Computed values

## amorphous HfO2 with 6.7×10¹⁴ OH/cm², reaction O-H* + Y(MeCp)3 → O-Y(MeCp)2* + MeCpH (Y(MeCp)3 = tris(methylcyclopentadienyl)yttrium) at a full inhibitor layer of (dimethylamino)trimethylsilane (bound by SiMe3(NMe2) + H* → SiC3H9* + C2H7N; 2.5 per nm²), less one molecule per cell,, 1.19 nm² supercell
ωB97M-V//r2SCAN+rVV10 results
remark: not checked against measurements; one patch of a glass that a learned potential made
ETS relative to the separated reactants: 0.29 eV
activation barrier from the adsorbed state: 1.60 eV
ETS(inhibited) − ETS(uninhibited), each at its best site: 1.04 eV
reaction energy before product desorption, relative to the separated reactants: -0.44 eV
energy of the separated products relative to the separated reactants: -1.03 eV

## clean TiN(100) surface, reaction MoCl5 → MoCl4* + Cl* at a full inhibitor layer of diethyl disulfide (bound by Et2S2 → 2 C2H5S*; 2.8 per nm²), 1.78 nm² supercell
r2SCAN+rVV10 results
remark: not checked against measurements; the top may be a constrained point on the way into the layer
ETS relative to the separated reactants: -1.07 eV
ETS(inhibited) − ETS(uninhibited), each at its best site: 4.56 eV

## clean (0001) surface of ruthenium, reaction Ru(EtCp)2 → C14H17Ru* + H* (by C-H scission; Ru(EtCp)2 = bis(ethylcyclopentadienyl)ruthenium) at a full inhibitor layer of benzoic acid (bound by PhCOOH → C7H5O2* + ½ H2; 1.9 per nm²), less one molecule per cell,, 1.57 nm² supercell
rev-vdW-DF2//r2SCAN+rVV10 results
remark: not checked against measurements; an unconfirmed saddle; the inhibitors move aside, over an unknown barrier
ETS relative to the separated reactants: -1.13 eV
activation barrier from the adsorbed state: 1.00 eV
ETS(inhibited) − ETS(uninhibited), each at its best site: 0.70 eV

## clean (110) surface of tungsten, reaction MoO2Cl2 → MoOCl2* + O* at a full inhibitor layer of butanethiol (bound by BuSH → C4H9S* + ½ H2; 6.1 per nm²), less one molecule per cell,, 1.48 nm² supercell
rev-vdW-DF2//r2SCAN+rVV10 results
remark: not checked against measurements; the reference layer relaxed to a lower form; the top may be a constrained point on the way into the layer
ETS relative to the separated reactants: -0.52 eV
ETS(inhibited) − ETS(uninhibited), each at its best site: 3.85 eV

## methylated a-SiO2 (SiOCH model) with 2.8 Si-CH3 and 1.4 OH per nm², reaction OH* + Si(OH)(OtBu)3 → C12H27O4Si* + H2O (Si(OH)(OtBu)3 = tris(tert-butoxy)(hydroxy)silane) at a full inhibitor layer of (dimethylamino)trimethylsilane (bound by SiMe3(NMe2) + H* → SiC3H9* + C2H7N; 0.7 per nm²), 1.45 nm² supercell
ωB97M-V//r2SCAN+rVV10 results
remark: not checked against measurements; one patch of a glass that a learned potential made; the slab may have a lower form
ETS relative to the separated reactants: 0.84 eV
activation barrier from the adsorbed state: 1.88 eV
ETS(inhibited) − ETS(uninhibited), each at its best site: 0.46 eV
reaction energy before product desorption, relative to the separated reactants: 0.27 eV
energy of the separated products relative to the separated reactants: 0.09 eV